Simulation summary

Calculations on the RbAu2PSe4(001) surface (I222) (film 13.1 angstroms in thickness) with TM yield a computed minimum direct band gap of 1.802 eV.
Calculations on the CdZn2S3(11-20) surface (R3m) (film 7.8 angstroms in thickness) with vdW-DF2 (remark: doubtful: it includes the strain energy of another functional's geometry) yield a surface energy per unit area of 0.40 J/m².
With PBEsol, we obtain for Sr2La3ScSn2O12 (R3) (remark: doubtful) a hole effective mass (harmonic mean over directions) of 2.957 m0.
With HSE06, we obtain for the Ca3MnGa3Ge2(10-10) surface (P-62m) (film 12.0 angstroms in thickness) a net spin moment of 0.46 Bohr magnetons per atom.
With r2SCAN, we obtain for Y6Bi5Te (C2/m) a mean density of states in a window of roughly ±0.4 eV centred on EF of 0.216 states/eV per atom.
Calculations on the Ba2Ag3Se2S2(100) surface (I4/mmm) (film 7.1 angstroms in thickness) with BEEF-vdW (remark: doubtful) yield a mean density of states in a window of roughly ±0.2 eV centred on EF of 0.275 states/eV per atom.
With PBEsol, we obtain for Cu2ZnCl4 (I-42m) a bulk elastic modulus of 24 GPa.
With r2SCAN, we obtain for Y3PdCu2 (P4/mmm) a unit cell dimension a of 3.474 Å, a length of lattice vector c of 10.45 Å, a density ρ of 6.586 g cm⁻³, a mean nearest-neighbour distance of 3.009 Å and a smallest interatomic separation of 3.006 Å.
With PBEsol, we obtain for Ge substituting for In (site 1 of 7) in a sheet of In7GaSe5S3 (1 in 14) (remark: doubtful) a work function Φ of 4.43 eV.
With rev-vdW-DF2, we obtain for ZrNiBi (Pmma) a V/N of 22.1 Å³ per atom.
With r2SCAN, we obtain for the BaSr2Fe2O6(101) surface (I4/mmm) (film 7.6 angstroms in thickness) (remark: not the ground state) a conduction band minimum below the vacuum level of 3.01 eV.
With WC, we obtain for La substituting for Sr in SrCuO2 (Cmcm) (1 in 8) a mean density of states in a window of roughly ±0.4 eV centred on EF of 0.219 states/eV per atom.
With HSE06, we obtain for uranium trisilicide (USi3) (Pm-3m) a mean density of states in a window of roughly ±0.4 eV centred on EF of 0.515 states/eV per atom.
Calculations on ZnRhF6 (R-3) with HSE06 (remark: doubtful) yield a computed max. energy gap near EF of 2.184 eV.
With PET-OMAD-S (machine-learned potential), we obtain for Ba2MgAgAl4 (C2/m) a bulk elastic modulus of 36 GPa.
Calculations on the (001) surface plane of platinum dioxide (PtO2) (Pa-3) (film 7.4 angstroms in thickness) with PBEsol yield a work function Φ of 6.47 eV.
With HLE16, we obtain for MgZnTe2 (Pnma) a computed minimum direct band gap of 2.554 eV.
With r2SCAN, we obtain for Li14Cu2O9 (P-3) a V/N of 8.9 Å³ per atom.
Calculations on a (110)-cut slab of La4Sc (~8 Å slab cut parallel to {100} of the cubic parent structure, with Y occupying the outermost La sites) with vdW-DF3-opt2 yield a computed bandgap of 0.00 eV.
With r²SCAN+SOC, we obtain for V_{Te}⁰ (next to 1 Cd and 5 Sn) in CdSn4Te5 (I4/mmm) (50-atom cell, μi = μi(pure element)) (remark: doubtful: it includes the strain energy of another functional's geometry) an energy of formation of 2.18 eV.
Calculations on V_{O}⁰ in cadmium oxide (CdO) (Pm-3n) (cell size N_atoms = 24) with PBEsol yield a median energy of optical excitations of 2.527 eV.
Calculations on Sn4BiAsP (P21/m) with PBEsol yield a V/N of 25.8 Å³ per atom.
With r2SCAN, we obtain for the Co4InS8(001) surface (F-43m) (film 14.4 angstroms in thickness) a mean density of states in a window of roughly ±0.2 eV centred on EF of 0.499 states/eV per atom.
With PBEsol, we obtain for MgZrNi2Bi2 (I-42d) a lowest Γ-point phonon frequency excluding acoustic modes (imaginary reported as negative) of 74.48 1/cm.